Simulation summary

compound; space group; system; theory; remark; result
hydroxyl-covered monoclinic ZrO2(-111) with a bridging OH density of 4.5 × 10¹⁴ cm⁻²; -; "surface Zr atom (bonded to 8 O; 1.9 Å below the adsorbate-free surface's top heavy atom) beside reacted B2H6 (rearranged), at a coverage of 0.75/nm²"; r²SCAN ΔSCF on r²SCAN+rVV10 geometries; "its lab check passed, but had no case like this; its calibration, in a metal, may not carry over; other products may be lower; less sure for a transition metal in a compound"; core-level Zr 3d5/2 binding energy (from the vacuum level of the adsorbate-free surface, calibrated to one measured line) 186.33 eV
gas-phase dissociation MoMeCl4 → MoMeCl3 + Cl; -; -; r²SCAN-D4//ωB97X-D3(BJ); not checked against measurements; bond dissociation energy at 0 K 2.31 eV
(Ca, Sn)-codoped w-AlN with Ca on 8.33% and Sn on 8.33% of cation sites; -; single-domain, fully relaxed Al40Ca4Sn4N48 supercell, one special quasi-random structure; PBEsol; not checked against measurements; "elastic constant C11 316 GPa; elastic constant C12 126 GPa; elastic constant C13 108 GPa; elastic constant C33 292 GPa; elastic constant C44 91 GPa"
Mo(110) with half a monolayer of O adsorbed at three-fold hollows in a (2×1) pattern; -; "C atom (bonded to O and W; one of 5 alike) of intact adsorbed W(CO)6, at a coverage of 0.89/nm²"; r²SCAN on r²SCAN+rVV10 geometries; "at best metastable, as a reacted form is lower; a charge-transfer final state, so the main line may lie higher"; "Bader charge of C (with the core hole, counting its charge) 0.20 e; adsorbate's gain of Bader electrons with the core hole (which overstates the charge transfer) 0.85"
a-Si:H supercell of composition H12Si108 (hydrogen atomic fraction 10%); -; one H2O molecule, at the bottleneck of one simulation cell, centered 0.65 Å from the nearest atom of the unperturbed glass, shortest guest–host contact H···H 1.57 Å; rev-vdW-DF2 on r²SCAN+rVV10 geometries; "not checked against measurements; a learned potential made the glass; for the intact gas, which may also react with the glass; what the saddle joins is unconfirmed"; "barrier to permeation (highest point of the easiest path through the glass, relative to the free gas) 1.37 eV; barrier to diffusion (highest point of the easiest path through the glass, relative to the lowest site) 1.55 eV"
AlH(CH3)2 + TaI5 → AlH(CH3)2I + TaI4 reaction with all species adsorbed on Al-terminated Al3Ta(110); -; -; RPBE//rev-vdW-DF2; this method puts whole depositions too far uphill; reaction energy (each species adsorbed separately) -1.12 eV
the aqueous cleavage of the P-O bond of PH(O)(OCH2CH3)-OCH2CH3 by acid hydrolysis with H3O⁺; -; 3 further explicit waters, etchant at 1 mol/L, associative path; ωB97M-V/SMD//B3LYP-D4; "this method missed its lab check; probably too high, as the hydronium must stay beside the bond"; "Gibbs energy of the reactant complex relative to the separated reactants (25 °C) 21.2 kJ/mol; Gibbs energy of the first transition state relative to the separated reactants (P-O forms, 25 °C) 116.8 kJ/mol; Gibbs energy of the first intermediate relative to the separated reactants (adduct, 25 °C) 98.9 kJ/mol; Gibbs energy of the second transition state relative to the separated reactants (H transfer, 25 °C) 103.1 kJ/mol; Gibbs energy of the second intermediate relative to the separated reactants (adduct, 25 °C) 101.5 kJ/mol"
clean TiN(100) surface; -; ordered monolayer of the sulfonic acid C12H26O3S (R-SO3H → RSO3* + ½ H2, R = dodecyl), molecular coverage 3.74 nm⁻², 1 per periodic cell; optB88-vdW on rev-vdW-DF2 geometries; not checked against measurements; reaction energy per molecule (from the uncoated surface and the gas, negative if favourable) -4.10 eV
an isolated pair of neutral Y and Sb atoms; -; lowest electronic state found, classical scattering by the repulsive part of the potential, by centre-of-mass energy; scalar-relativistic ωB97M-V; not checked against measurements; "momentum-transfer cross section (at 100 eV) 5.56 Å²; momentum-transfer cross section (at 300 eV) 3.41 Å²; momentum-transfer cross section (at 1000 eV) 1.87 Å²; momentum-transfer cross section (at 3000 eV) 0.993 Å²"
gallium nitride (GaN); -; niobium-for-gallium substitution (Nb_Ga), net magnetization 0 μB (q = +2), 1 μB (q = +1); r2SCAN; such values missed their lab check; "relaxation energy (charge +2, from the geometry of charge +1) 0.61 eV; Huang Rhys factor (charge +2, from the geometry of charge +1) 12; effective phonon energy (charge +2, along the +2/+1 configuration coordinate) 46 meV; relaxation energy (charge +1, from the geometry of charge +2) 0.57 eV; Huang Rhys factor (charge +1, from the geometry of charge +2) 11; effective phonon energy (charge +1, along the +2/+1 configuration coordinate) 44 meV"
pristine rutile TiO2(110) after adsorption of 0.9 HBr/nm²; -; 1.15 nm² supercell; RPBE//r²SCAN+rVV10; sensitive to the slab's thickness; shift of the vacuum level from the unmodified surface (against the potential deep in the slab) 0.16 eV
aqueous conversion of [Cu(NH3)2(OH)(H2O)2]⁺ (square pyramidal, doublet) to [Cu(NH3)2(OH)(H2O)]⁺ (square planar, doublet); -; any H2O consumed or released counted as liquid water; LC-ωPBE-D3(BJ)/SMD//B3LYP-D4 with no outer waters; not checked against measurements; standard Gibbs energy change at 25 °C -5.5 kJ/mol
rutile (101) TiO2/SiO2 SL; -; stress-free P21 phase, 1/3 cation-plane repeat, a, b, c directions of ideal rutile; LDA; "the same calculation in r2SCAN+rVV10 missed its lab check; functionals disagree on how polar it is; the cell is polar, so this may be a frozen ferroelectric's response; undoped rutile TiO2 comes out much too soft"; "soft-mode frequency along a 110 cm-1; soft-mode frequency along b 100 cm-1; soft-mode frequency along c 110 cm-1; soft-mode share of the ionic permittivity along a 0.61; soft-mode share of the ionic permittivity along b 0.69; soft-mode share of the ionic permittivity along c 0.17"
unsupported 8-cation-layer HfO2 (100) slab cleaved from the tetragonal P42/nmc phase; -; both surfaces with 1 × (2 F in place of one O) per 37 Å² cell each, indexed to a 3.6 Å × 3.6 Å × 5.2 Å cell; LDA on r²SCAN+rVV10 geometries; "not checked against measurements; it may have no barrier to the lower form; rough, as the bare film leaves this phase; only metastable"; energy change from the bare film (per O replaced by 2 F, taking up HF and giving off H2O, negative if favorable) -2.189 eV
gas-phase dissociative electron attachment e⁻ + MeNHNH2 → CH3NHNH⁻ + H; -; parent molecule: methylhydrazine; ωB97M-V//ωB97X-D3(BJ); not checked against measurements; thermochemical threshold energy at 0 K 3.56 eV
HfO2 (polar orthorhombic, Pca2_1) co-doped with Al on 6.25% and Sc on 6.25% of cation sites, with charge-compensating vacancies on 3.12% of the O sublattice; -; fully relaxed, one Hf28Al2Sc2O62 SQS, uniform shift-across (SA) switching path through Pbcm, O passing through the cation planes; r2SCAN; "the same calculation in r2SCAN+rVV10 missed its lab check; real films switch at far lower fields"; "intrinsic coercive field from the path's steepest slope (forward) 18.5 MV/cm; intrinsic coercive field from the path's steepest slope (backward) 15.4 MV/cm"
Si dangling bond with two Ge back bonds and one O back bond near the interface between a HfO2/SiO2 stack and Si0.75Ge0.25(001) strained to the Si lattice constant; -; 0.4 Å into the Si0.75Ge0.25 from interface 4, the lower (001) face of Si0.75Ge0.25 against SiO2, total charge 0, reaction: among the atoms of Si-H + HCl, a step that breaks Si-H, O-H and Hf-Cl and forms Si-Cl and H-H; RPBE; "one path at one site in one model; a more direct path may be much lower; not checked against measurements"; energy of the transition state relative to the neutral passivated site alone and HCl in the gas 1.12 eV
the gas-phase reaction HfCl4 + SiH3OSiOSiH3 → Hf(SiCl(OSiH3)2)Cl3; -; "second reactant: a molecular model of a twofold Si, which is a silylene; surface modeled: silica"; r²SCAN-D4//ωB97X-D3(BJ); not checked against measurements; reaction enthalpy at 298 K -49.0 kJ/mol
CCNC* on Al/Co-terminated CoAl(110); -; -; rev-vdW-DF2; this method missed its lab check; formation energy (against CH4(g), NH3(g) and H2(g)) 5.61 eV
beta-Si3N4; -; magnesium–hydrogen defect pair (Mg_Si–H_i), charge -1, atom: Mg with 4 N at 1.91 to 2.03 Å, part of the defect; HSE06 ΔSCF on r²SCAN geometries; "such values missed their lab check, which had only other elements; the frozen core may make Mg's shifts 10 to 20% too large"; core-level Mg 2p binding-energy shift (relative to Mg on Si's site at charge -2) 0.94 eV
zinc indium gallium oxide (ZnInGaO4); R3m; silver-for-indium substitution (Ag_In); HSE06; -; emission width at 300 K (hole capture at charge -1) 0.56 eV
one Au atom on free-standing monolayer 1H-MoTe2 with one Te vacancy in the upper face; -; -; HSE06+rVV10 on r²SCAN+rVV10 geometries; the same calculation in r2SCAN+rVV10 missed its lab check; "binding energy (at its deepest site, against the free atom, positive if bound) 3.98 eV; energy relative to the free atom (at the transition state for passing through) -1.15 eV; energy relative to an adatom on the pristine sheet (at its deepest site) -2.73 eV; energy relative to an adatom on the pristine sheet (at the transition state for passing through) 0.10 eV"
gaseous Se(OEt)⁺; -; cation of: ethoxoselenium; ωB97M-V//ωB97X-D3(BJ); -; ground-state spin multiplicity 3
Ga-As bond breaking by HBr(aq) in GaAs modeled as a Ga(OH)2(H2O)-AsH2 cluster; -; explicit solvation by 3 extra waters, 1 molar etchant in preassociated form, bond from metal to entering group formed first; PBE0-D3(BJ)/SMD//B3LYP-D4; "this method missed its lab check; the change with temperature is unreliable; the metal has fewer neighbors than in many solids, so may react far more easily than its film; the metal may hold too few waters; ωB97M-V's barriers on metals are below measured ones"; log10 of the Eyring rate per bond in s⁻¹ (80 °C, 1 mol/L of preassociated etchant) 2.5